A Ga atom (bonded to 4 O at 1.80 to 1.90 Å) in a-InGaZnO4 (defect-free, quenched sample 8) was studied in r2SCAN (remark: such values missed their lab check; a learned potential made the glass), where its gallium-71 quadrupolar coupling C_Q equals 22.6 MHz and its ηQ equals 0.52.